{"compound": "tetragonal BaPPd", "space_group": "I41md", "system": "(100) face, d_slab = 4.4 Å", "method": "TM", "remark": "doubtful: it includes the strain energy of another functional's geometry", "E_surf [J m-2]": 0.86}
{"compound": "orthorhombic BaMgO5Y2", "space_group": "Immm", "system": "(100) face, d_slab = 7.5 Å", "method": "vdW-DF-cx", "remark": "doubtful: it includes the strain energy of another functional's geometry", "E_surf [J m-2]": 1.44}
{"compound": "monoclinic IrTe5", "space_group": "C2/m", "system": "(010) face, d_slab = 4.1 Å", "method": "HSE06", "remark": "doubtful: it includes the strain energy of another functional's geometry", "E_surf [J m-2]": 0.30}
{"compound": "MnRuNiAl", "space_group": "F-43m", "system": "(110) surface, 8.2 Å film", "method": "PBEsol", "E_surf [J m-2]": 2.31}
{"compound": "trigonal As2CoO6", "space_group": "P-31m", "system": "(11-20) face, d_slab = 4.8 Å", "method": "r²SCAN", "remark": "not the ground state", "E_surf [J m-2]": 1.22}
{"compound": "tetragonal Co4Mn", "space_group": "I4/m", "system": "(110) face, d_slab = 3.9 Å", "method": "HSE12", "remark": "doubtful: it includes the strain energy of another functional's geometry", "E_surf [J m-2]": 1.86}
{"compound": "BaAg2GeS4", "space_group": "I222", "system": "(001) surface, 11.9 Å film", "method": "HISS", "remark": "doubtful: it includes the strain energy of another functional's geometry", "E_surf [J m-2]": 0.32}
{"compound": "orthorhombic CeGaO3", "space_group": "Pnma", "system": "(001) face, d_slab = 5.4 Å", "method": "PBEsol", "E_surf [J m-2]": 1.12}
{"compound": "tetragonal AgMg2Ni", "space_group": "P4/mmm", "system": "(110) face, d_slab = 6.5 Å", "method": "r²SCAN", "E_surf [J m-2]": 1.14}
{"compound": "monoclinic C2FeY2", "space_group": "C2/m", "system": "(001) face, d_slab = 22.5 Å", "method": "PBEsol", "E_surf [J m-2]": 2.05}
{"compound": "Ti3Ru4Zn", "space_group": "R-3m", "system": "(11-20) surface, 6.4 Å film", "method": "PBEsol", "E_surf [J m-2]": 2.61}
{"compound": "tetragonal FeIr2Ti3", "space_group": "P4/mmm", "system": "(101) face, d_slab = 14.0 Å", "method": "PET-OMat-S (machine-learned potential)", "E_surf [J m-2]": 2.34}
{"compound": "rhombohedral Ag2Co2Cu", "space_group": "R3m", "system": "(11-20) face, d_slab = 5.3 Å", "method": "EAM (force field)", "E_surf [J m-2]": 1.39}
{"compound": "tetragonal Hf4Rh3Zn", "space_group": "I4/mmm", "system": "(100) face, d_slab = 11.6 Å", "method": "HSE06", "remark": "doubtful: it includes the strain energy of another functional's geometry", "E_surf [J m-2]": 1.57}
{"compound": "WAs2", "space_group": "Cmc21", "system": "(010) surface, 5.9 Å film", "method": "PET-OMat-S (machine-learned potential)", "E_surf [J m-2]": 0.68}
{"compound": "monoclinic GeO8SrV2", "space_group": "C2/m", "system": "(110) face, d_slab = 9.2 Å", "method": "SCAN", "remark": "doubtful: it includes the strain energy of another functional's geometry", "E_surf [J m-2]": 0.92}
{"compound": "CaNi2In2", "space_group": "C2/m", "system": "(110) surface, 11.1 Å film", "method": "MS-PBEl", "remark": "doubtful: it includes the strain energy of another functional's geometry", "E_surf [J m-2]": 1.02}
{"compound": "tetragonal CoPt", "space_group": "P4/nmm", "system": "(101) face, d_slab = 10.0 Å", "method": "MEAM (force field)", "E_surf [J m-2]": 2.10}
{"compound": "Pd2AuSn4", "space_group": "C2/m", "system": "(110) surface, 11.2 Å film", "method": "PET-OMat-S (machine-learned potential)", "E_surf [J m-2]": 0.58}
{"compound": "orthorhombic Al2GeSnSr3", "space_group": "Imm2", "system": "(100) face, d_slab = 6.5 Å", "method": "SevenNet-0 (machine-learned potential)", "E_surf [J m-2]": 0.65}
{"compound": "Hf2TaNbGe2", "space_group": "Immm", "system": "(100) surface, 5.7 Å film", "method": "HSE06", "remark": "doubtful: it includes the strain energy of another functional's geometry", "E_surf [J m-2]": 2.54}
{"compound": "tetragonal Sc4Zr", "space_group": "I4/m", "system": "(110) face, d_slab = 15.2 Å", "method": "N12", "remark": "doubtful: it includes the strain energy of another functional's geometry", "E_surf [J m-2]": 1.48}
{"compound": "monoclinic AlAu8Pd2", "space_group": "C2/m", "system": "(100) face, d_slab = 20.7 Å", "method": "PET-MAD-S 1.6 (machine-learned potential)", "E_surf [J m-2]": 1.24}
{"compound": "trigonal AgMg7Pd2", "space_group": "P3m1", "system": "(11-20) face, d_slab = 6.9 Å", "method": "PBEsol", "remark": "doubtful: the cell's symmetry or starting geometry may have kept it from a lower structure", "E_surf [J m-2]": 0.87}